Calculated properties

[DFT (r2SCAN)] α-Zr (space group P6_3/mmc), dilute-limit Ag incorporation (remark: it replaces Zr): solution enthalpy referenced to the pure solute element = 0.23 eV, ΔH_soln (at solute saturation) = 0.52 eV, ΔV = -8.0 Å³ per solute atom, strongest solute–vacancy binding energy among neighboring sites = 0.11 eV
[DFT (r2SCAN)] rock-salt TaC (space group Fm-3m), dilute-limit Pt incorporation (remark: it replaces C; with a chemical potential of -0.36 eV for the replaced atom): solution enthalpy referenced to the pure solute element = 3.53 eV
[DFT (r2SCAN)] ErCu4Al8 (space group I4/mmm), dilute Nb solute (remark: it replaces Al; with a chemical potential of -0.06 eV for the replaced atom): solution enthalpy referenced to the pure solute element = 0.19 eV
[DFT (r2SCAN)] hexagonal MoN (space group P6_3/mmc), dilute substitutional B impurity at the N site (B_N) (remark: with a chemical potential of -1.09 eV for the replaced atom): solution enthalpy referenced to the pure solute element = -0.98 eV
[DFT (r2SCAN)] ThSi2-type YSi2 (space group I4_1/amd), dilute-limit As incorporation (remark: it replaces Si; with a chemical potential of 0.0 eV for the replaced atom): solution enthalpy referenced to the pure solute element = 0.07 eV
[DFT (r2SCAN)] hexagonal MgB2, dilute substitutional O impurity at the B site (O_B) (remark: with a chemical potential of -0.27 eV for the replaced atom): solution enthalpy referenced to the pure solute element = -1.94 eV
[DFT (r2SCAN)] tetragonal Ru2SrP2 (space group I4/mmm), dilute-limit Mn incorporation (remark: it replaces Ru; with a chemical potential of -1.13 eV for the replaced atom): solution enthalpy referenced to the pure solute element = -0.25 eV
[DFT (r2SCAN)] Rh2Al5 (space group P63/mmc), dilute Mn solute (remark: it replaces Rh; with a chemical potential of -2.72 eV for the replaced atom): solution enthalpy referenced to the pure solute element = -0.37 eV
[DFT (r2SCAN)] InHf2C MAX phase, dilute-limit Sc incorporation (remark: it replaces Hf; with a chemical potential of -0.94 eV for the replaced atom): solution enthalpy referenced to the pure solute element = -0.73 eV
[DFT (r2SCAN)] cubic Cu6YO8 (space group Fm-3m), dilute-limit Ti incorporation (remark: it replaces Y; with a chemical potential of -8.09 eV for the replaced atom): solution enthalpy referenced to the pure solute element = -7.27 eV
[DFT (r2SCAN)] D019 Fe3Sn (space group P63/mmc), dilute Mn solute (remark: it replaces Fe; with a chemical potential of 0.0 eV for the replaced atom): solution enthalpy referenced to the pure solute element = -0.07 eV
[DFT (r2SCAN)] C14 Mn2Nb, dilute-limit Au incorporation (remark: it replaces Mn; with a chemical potential of -0.08 eV for the replaced atom): solution enthalpy referenced to the pure solute element = -0.05 eV
[DFT (r2SCAN)] Ti7SiN8 (space group Fm-3m), dilute Co solute (remark: it replaces Si; with a chemical potential of 0.0 eV for the replaced atom): solution enthalpy referenced to the pure solute element = -0.89 eV
[DFT (r2SCAN)] tetragonal ScSbSe (space group P4/nmm), dilute-limit Al incorporation (remark: it replaces Sb; with a chemical potential of 0.0 eV for the replaced atom): solution enthalpy referenced to the pure solute element = 0.62 eV
[DFT (r2SCAN)] C49 TiSi2 (space group Cmcm), dilute-limit P incorporation (remark: it replaces Si; with a chemical potential of -0.05 eV for the replaced atom): solution enthalpy referenced to the pure solute element = -0.13 eV
[DFT (r2SCAN)] ThPtGa (space group P-62m), dilute Sn solute (remark: it replaces Ga; with a chemical potential of -0.79 eV for the replaced atom): solution enthalpy referenced to the pure solute element = -0.55 eV